DFT results

Task: estimate the DFT-r2SCAN result for In3GaAlN5 (R3m) (+1.5% biaxial strain in the (10-10) plane).
Answer: c lattice constant 42.35 angstrom, volumetric mass density 6.101 g/cm3, mean distance to the closest neighbouring atom 2.016 angstrom, minimum distance from Ga to its nearest neighbors 1.936 angstrom, longest center-to-vertex distance in the Ga coordination polyhedron 2.052 angstrom and strain component in the direction normal to (101̄0) -1.199 %

Q: What does PET-OMAD-S (machine-learned potential) give for LaAg₂Al₂ (I4/mmm) (at 6 GPa) (remark: doubtful: it relaxed to a cell whose proportions differ from the given one's by over 8%)?
A: The lowest zone-centre optic mode frequency (negative when imaginary) is 104.0 cm^-1.

Task: estimate the DFT-PBEsol result for Ti₂Pt (I4/mmm).
Answer: c13 136.7 GPa, c33 237.3 GPa, c44 104.1 GPa, ħω_p (directional average) 5.016 eV, in-plane Drude plasma frequency 5.383 eV and c-axis unscreened plasma energy 4.184 eV

Task: estimate the PET-OMat-S (machine-learned potential) result for InAl₄N₄Sb (R3m).
Answer: c11 199.0 GPa, c12 94.53 GPa, c13 30.36 GPa, c33 47.92 GPa and c44 -99.05 GPa

Task: estimate the r2SCAN+SOC result for HfTaSi₂CGe₃ (Cm).
Answer: calculated band gap 0.00 eV

Task: estimate the DFT-HSE06 result for TaRuCo (P6₃/mmc) (-3% uniaxial strain along [0001]).
Answer: V/N 13.2 Å³/atom

Q: What does rev-vdW-DF2 give for TeSe₂ (R3̄m) (+2% biaxial strain in the (0001) plane)?
A: The strain energy is 5.364 meV per atom and the mean in-plane stress (negative in compression) is 1.515 GPa.

Q: What does AM05 give for TaRuNiCu (Pmmm) (on the lattice of TaRuPtCu) (remark: doubtful)?
A: The ⟨vF⟩ is 3.407 10⁵ m/s.

Q: What does MS2 give for ordered NaAlSe₀.₅S₁.₅ (P1) (remark: doubtful: it includes the strain energy of another functional's geometry)?
A: The alloy formation enthalpy from the C2/c parent compounds NaAlSe₂ and NaAlS₂ is 4.307 meV per atom.

Task: estimate the DFT-HSE06 result for AuCuAl₂Se₄ (I4̄) (+2.25% shear strain between [100] and [001]).
Answer: calculated band gap 1.76 eV

Task: estimate the DFT-r2SCAN result for Zr2AlIn (I4/mmm).
Answer: in-plane ρλ product 11.21 10⁻¹⁶ Ω m² and ρ0 × λ (∥ c) 19.80 10⁻¹⁶ Ω m²

Q: What does PBEsol+D3(BJ) give for K₂HgSnSe₄ (I4̄2m) (+3% biaxial strain in the (001) plane)?
A: The strain energy is 7.627 meV per atom and the mean in-plane stress (negative in compression) is 1.586 GPa.